Simulation summary

## cubic PaPt<sub>5</sub> in F-43m, no. 216
DFT (r2SCAN) results
elastic constant C<sub>11</sub>: 337 GPa
elastic constant C<sub>12</sub>: 191 GPa
elastic constant C<sub>44</sub>: 110 GPa

## cubic Cl<sub>6</sub>K<sub>2</sub>Mn in Fm-3m, no. 225
r²SCAN+U results
energy separation to the next valence band of the same spin: 0.00 eV

## rhombohedral Cd<sub>2</sub>MgO<sub>6</sub>Pu in R3, no. 146
hybrid DFT (HSE06) results
computed E<sub>gap</sub>: 2.67 eV

## rhombohedral CaN<sub>2</sub>Sn<sub>2</sub> in R-3m, no. 166
r²SCAN+rVV10 results
avg. Bader charge (Ca): 1.45 e
avg. Bader charge (Sn): 0.99 e
avg. Bader charge (N): -1.71 e

## monoclinic CoBr<sub>2</sub>·2H<sub>2</sub>O in C2/m, no. 12
r²SCAN+U+rVV10 results
zz component of the Co electric-field-gradient tensor in its principal axis system: -11.8 ×10²¹ V/m²
EFG asymmetry parameter η at the Co site: 0.40
Co quadrupolar coupling constant C<sub>Q</sub> (absolute value): 119 MHz
highest Co NQR frequency: 25.2 MHz
zz component of the O electric-field-gradient tensor in its principal axis system: -16.1 ×10²¹ V/m²
EFG asymmetry parameter η at the O site: 0.56

## SrReCl6 in R-3
r²SCAN+rVV10 results
effective mass of conduction electrons within the a–b plane: 5.6 m_e
electron effective mass along the c axis: 4.2 m_e

## monoclinic F<sub>6</sub>MgSe in P2<sub>1</sub>/c, no. 14
r²SCAN with spin–orbit coupling results
spin splitting of the valence band: 0.00 meV
valence-band spin-splitting constant: 0.00 eV Å
conduction-band spin splitting: 0.00 meV
conduction-band spin-splitting coefficient α: 0.00 eV Å

## monoclinic Br<sub>3</sub>O<sub>2</sub>Sr<sub>2</sub> in C2/m, no. 12
r²SCAN+rVV10 shifted to the HSE06 gap results
photon energy hν at the 1 per micron onset of direct absorption: 3.37 eV
computed E<sub>onset</sub> − E<sub>g</sub>: 0.02 eV
photon energy hν at the 10 per micron onset of direct absorption: 7.31 eV
direct-transition absorption coefficient α(589 nm): 0.00 per μm
ideal solar cell efficiency η (thickness L = 0.5 μm, direct absorption): 1.1 %

## orthorhombic Pa<sub>2</sub>RbS<sub>5</sub> in Immm, no. 71
r²SCAN+rVV10 results
E<sub>f</sub>: -1.86 eV atom⁻¹

## trigonal NbSSe in P-3m1, no. 164
r²SCAN+rVV10 results
hyperbolic window width: 0.00 eV
interband ε<sub>2</sub> averaged over 800–2500 nm: 2.7

## rhombohedral HfRh<sub>4</sub>Zn<sub>3</sub> in R-3m, no. 166
DFT (r2SCAN) results
absorption cross section per unit volume of a small sphere in water from 400 to 700 nm: 14 μm²/μm³
absorption cross section per unit volume of a small sphere in water from 700 to 1350 nm: 6.3 μm²/μm³

## orthorhombic B<sub>2</sub>MoTa in Amm2, no. 38
DFT (r2SCAN) results
average Bader volume per Ta atom: 12.1 Å³
average Bader volume per Mo atom: 13.3 Å³
average Bader volume per B atom: 8.8 Å³

## Y2Au2GeSi in P-6m2
DFT (r2SCAN) results
average Bader volume per Y atom: 15.5 Å³
average Bader volume per Au atom: 26.5 Å³
average Bader volume per Ge atom: 21.5 Å³
average Bader volume per Si atom: 20.4 Å³

## orthorhombic Ga<sub>2</sub>PtSr in Cmcm, no. 63
DFT (r2SCAN) results
ε<sub>2</sub> at 3 eV excluding the intraband (Drude) term: 5.9
ε<sub>2</sub> at 5 eV excluding the intraband (Drude) term: 5.2

## triclinic Am<sub>4</sub>Cr<sub>3</sub>MgO<sub>12</sub> in P-1, no. 2
r²SCAN+U results
E<sub>f</sub>: -2.94 eV atom⁻¹

## cubic Co<sub>4</sub>Zn<sub>9</sub> in I-43m, no. 217
r²SCAN with spin–orbit coupling results
spin magnetization: 0.42 T

## tetragonal Sc<sub>2</sub>SeSi in P4/mmm, no. 123
DFT (r2SCAN) results
remark: metallic, and in good metals electrons carry most of the heat
electronic thermal conductivity from the Wiedemann–Franz law at 300 K: 38 W m⁻¹ K⁻¹
bulk/shear modulus ratio: 1.70
speed of sound (longitudinal): 6.17 km/s
transverse sound velocity: 3.54 km/s
Debye-averaged speed of sound: 3.94 km/s
Debye temperature: 429 K
glass limit of κ<sub>lat</sub>: 0.99 W m⁻¹ K⁻¹

## orthorhombic ClScTe in Pmmn, no. 59
r²SCAN+rVV10 results
shortest Sc–Cl bond length: 2.52 Å
shortest Sc–Te bond length: 2.90 Å

## triclinic CsO<sub>8</sub>ScTe<sub>3</sub> in P-1, no. 2
DFT (r2SCAN) results
shortest Te–O bond length: 1.86 Å
shortest Sc–O bond length: 2.09 Å
shortest Cs–O bond length: 3.04 Å

## Co2MnIn in P4/mmm
DFT (r2SCAN) results
real part of the relative permittivity at 633 nm: 4.7
imaginary part of the relative permittivity at 633 nm: 15

## tetragonal Ag<sub>4</sub>CuZn<sub>5</sub> in P4/mmm, no. 123
DFT (r2SCAN) results
remark: metallic, and in good metals electrons carry most of the heat
bulk/shear modulus ratio: 4.11
speed of sound (longitudinal): 4.02 km/s
transverse sound velocity: 1.72 km/s
Debye-averaged speed of sound: 1.95 km/s
Debye temperature: 235 K
glass limit of κ<sub>lat</sub>: 0.69 W m⁻¹ K⁻¹

## rutile O<sub>2</sub>V
r²SCAN+U results
absolute difference between majority- and minority-spin VBM energies: 0.72 eV
opposite-spin CBM relative to the overall CBM: 0.93 eV

## Mn13Fe3 in Amm2
DFT (r2SCAN) results
modulus of elasticity in shear: 58.8 GPa
Young's modulus: 144 GPa
Poisson's coefficient ν: 0.23
D<sub>calc</sub>: 6.64 g/cm^3
K: 88.3 GPa
Ranganathan–Ostoja-Starzewski anisotropy index: 1.8

## Y8S7 in Fm-3m
DFT (r2SCAN) results
volume: 22.2 Å³/atom

## hexagonal B<sub>2</sub>Ir<sub>3</sub>Yb in P6/mmm, no. 191
DFT (r2SCAN) results
highest spin moment in any atom-centred sphere: 0.29 μB

## monoclinic IrLa<sub>4</sub>Pd in P2<sub>1</sub>/m, no. 11
DFT (r2SCAN) results
DOS(E<sub>F</sub>): 1.03 per eV per atom

## orthorhombic AlMg<sub>3</sub>Pt<sub>3</sub> in Cmmm, no. 65
DFT (r2SCAN) results
computed E<sub>gap</sub>: 0.00 eV

## C3H7NO2S in P21/c
r²SCAN+rVV10 results
energy above the convex hull: 124 meV atom⁻¹
cohesive energy: 4.25 eV atom⁻¹
D<sub>calc</sub>: 1.50 g/cm^3

## trigonal Cl<sub>6</sub>MnPuTl in P-31c, no. 163
r²SCAN+U+rVV10 shifted to the HSE06 gap results
ordinary index n<sub>o</sub> at 589 nm (E ⊥ c): 1.76
refractive index at 589 nm for light polarized along c: 1.74

## Sr10Cu5WMo4O30 in C2/m
DFT (r2SCAN) results
m<sub>e</sub>*: 2.00 m_e

## tetragonal As<sub>4</sub>Ir<sub>3</sub>MgSr<sub>2</sub> in P-4m2, no. 115
DFT (r2SCAN) results
shortest Ir–As bond length: 2.46 Å
shortest Mg–As bond length: 2.64 Å
shortest Sr–As bond length: 3.28 Å

## KMgVF6 in Imma
hybrid DFT (HSE06) results
computed E<sub>gap</sub>: 3.75 eV